## FeCoSi (space group P-3m1), +2.4% biaxial strain in the (0001) plane
GGA-PBE results
volume: 11.3 Å³ per atom